First-principles data

CHGNet 0.3.0 (machine-learned potential) run on Mn3Sn (I4/mmm), +3.6% biaxial strain in the (001) plane, other dimensions held finished: energy relative to the unstrained cell = 9.776 meV/atom, mean in-plane stress, positive in tension = 4.647 GPa
DFT (PBE) run on ZrO2 (No. 137), under +1.12% shear between [110] and [001] finished: energy relative to the unstrained cell = 0.062 meV/atom, shear stress = 0.155 GPa
PET-OMAD-S (machine-learned potential) run on Cd2TiSnO6 (No. 146), under biaxial strain of +1% in the (0001) plane finished: energy relative to the unstrained cell = 2.309 meV/atom, mean in-plane stress, positive in tension = 2.956 GPa
DFT (PBEsol) run on ordered MgSn0.5Si0.5O3 (No. 146), [0001] axis strained by +3%, remaining dimensions unchanged finished: energy relative to the unstrained cell = 6.717 meV/atom, uniaxial stress, positive in tension = 7.429 GPa
DFT (PBE) run on zinc-blende GaP (F-43m), -3% biaxial strain in the (001) plane, other dimensions held finished: energy relative to the unstrained cell = 23.16 meV/atom, mean in-plane stress, positive in tension = -6.143 GPa
PBE+D3(BJ) run on HfPtS4 (No. 10), (100) biaxial strain, ε∥ = -3.6%, ε⊥ = 0 finished: energy relative to the unstrained cell = 28.52 meV/atom, mean in-plane stress, positive in tension = -6.753 GPa
PET-MAD-S 1.6 (machine-learned potential) run on Pd5InAs (No. 123), under biaxial strain of -1.5% in the (001) plane finished: energy relative to the unstrained cell = 4.929 meV/atom, mean in-plane stress, positive in tension = -3.382 GPa
SevenNet-0 (machine-learned potential) run on Pt3PdSi4 (Pm), -1.2% biaxial strain in the (100) plane finished: energy relative to the unstrained cell = 2.361 meV/atom, mean in-plane stress, positive in tension = -2.051 GPa
DFT (PBE) run on Sc2InAl3N6 (No. 38), under biaxial strain of +2% in the (001) plane finished: energy relative to the unstrained cell = 7.519 meV/atom, mean in-plane stress, positive in tension = 5.903 GPa
MACE-MPA-0 (machine-learned potential) run on FeCoPd (No. 156), -1% [0001] uniaxial strain finished: energy relative to the unstrained cell = 1.067 meV/atom, uniaxial stress, positive in tension = -2.621 GPa
DFT (PBEsol) run on ordered Mg2Sn0.5Si0.5O4 (No. 216), under biaxial strain of -0.8% in the (001) plane finished: energy relative to the unstrained cell = 1.172 meV/atom, mean in-plane stress, positive in tension = -2.071 GPa
PET-OMat-S (machine-learned potential) run on NbMoRu6 (No. 123), under biaxial strain of +1% in the (001) plane finished: energy relative to the unstrained cell = 2.993 meV/atom, mean in-plane stress, positive in tension = 3.278 GPa
PBE+D3(BJ) run on NbWMo2S8 (No. 156), +0.75% [1-100] uniaxial strain finished: energy relative to the unstrained cell = 0.561 meV/atom, uniaxial stress, positive in tension = 1.509 GPa
PET-OMat-S (machine-learned potential) run on Cs2MoNaF6 (Fm-3m), -2.4% biaxial strain in the (111) plane finished: energy relative to the unstrained cell = 4.664 meV/atom, mean in-plane stress, positive in tension = -1.763 GPa
rigid-ion Morse (force field) run on Mg2Zn3O5 (Imm2), -1.5% uniaxial strain along [100] finished: energy relative to the unstrained cell = 0.817 meV/atom, uniaxial stress, positive in tension = -1.500 GPa
PET-OMat-S (machine-learned potential) run on Fe4CoPdNi2 (No. 38), under biaxial strain of +3% in the (001) plane finished: energy relative to the unstrained cell = 14.85 meV/atom, mean in-plane stress, positive in tension = 6.576 GPa
DFT (PBEsol) run on ZrPtSe3Te, atomically thin sheet, strained +2% along both in-plane axes finished: energy relative to the unstrained cell = 6.073 meV/atom, mean in-plane stress, positive in tension = 1.364 N/m
DFT-LDA run on ZrCl4 (No. 13), under +2.4% shear between [001] and [010] finished: energy relative to the unstrained cell = 0.561 meV/atom, shear stress = 0.292 GPa
PET-MAD-S 1.6 (machine-learned potential) run on HfSiC2 (P63mc), +1.6% biaxial strain in the (0001) plane, other dimensions held finished: energy relative to the unstrained cell = 7.595 meV/atom, mean in-plane stress, positive in tension = 5.610 GPa
DFT (PBEsol) run on ordered W0.5Mo0.5S2, atomically thin sheet, +3% in-plane uniaxial strain perpendicular to the shortest lattice vector finished: energy relative to the unstrained cell = 10.31 meV/atom, uniaxial stress, positive in tension = 3.863 N/m
PBE+D3 run on CdZn3S2Te2 (Cmm2), -2% biaxial strain in the (010) plane finished: energy relative to the unstrained cell = 5.604 meV/atom, mean in-plane stress, positive in tension = -1.735 GPa
DFT (PBE) run on Ga2TiO5 (No. 15), +0.8% [010] uniaxial strain finished: energy relative to the unstrained cell = 0.416 meV/atom, uniaxial stress, positive in tension = 1.715 GPa
DFT (PBE) run on ordered HfSn0.5Si0.5O4 (No. 119), (001) biaxial strain, ε∥ = +3%, ε⊥ = 0 finished: energy relative to the unstrained cell = 26.05 meV/atom, mean in-plane stress, positive in tension = 10.49 GPa
MACE-MPA-0 (machine-learned potential) run on BaCaTiO4 (No. 107), under biaxial strain of -0.8% in the (100) plane finished: energy relative to the unstrained cell = 1.159 meV/atom, mean in-plane stress, positive in tension = -1.656 GPa
r2SCAN meta-GGA run on CsSnIBr2 (No. 123), +1% [110] uniaxial strain finished: energy relative to the unstrained cell = 0.276 meV/atom, uniaxial stress, positive in tension = 0.231 GPa
CHGNet 0.3.0 (machine-learned potential) run on B6P (No. 166), (10-10) biaxial strain, ε∥ = +2%, ε⊥ = 0 finished: energy relative to the unstrained cell = 5.689 meV/atom, mean in-plane stress, positive in tension = 4.873 GPa
DFT (PBEsol) run on WMoO6, sheet, -0.8% biaxial strain in its plane finished: energy relative to the unstrained cell = 2.473 meV/atom, mean in-plane stress, positive in tension = -2.466 N/m
PET-OMAD-S (machine-learned potential) run on W2MoO9 (No. 65), under biaxial strain of -1.6% in the (001) plane finished: energy relative to the unstrained cell = 10.99 meV/atom, mean in-plane stress, positive in tension = -7.539 GPa
PET-MAD-S 1.6 (machine-learned potential) run on CuGaW2O8 (No. 3), under +2.25% shear between [001] and [010] finished: energy relative to the unstrained cell = 0.963 meV/atom, shear stress = 1.343 GPa
DFT (PBE) run on InGaAlAs3 (No. 156), [11-20] axis strained by +1.5%, remaining dimensions unchanged finished: energy relative to the unstrained cell = 1.633 meV/atom, uniaxial stress, positive in tension = 1.437 GPa
SevenNet-0 (machine-learned potential) run on ordered Rb0.5Na0.5HO (No. 6), under biaxial strain of +2% in the (001) plane finished: energy relative to the unstrained cell = 1.702 meV/atom, mean in-plane stress, positive in tension = 0.772 GPa
PET-OMat-S (machine-learned potential) run on A-Gd2O3, under biaxial strain of -1% in the (0001) plane finished: energy relative to the unstrained cell = 2.307 meV/atom, mean in-plane stress, positive in tension = -2.638 GPa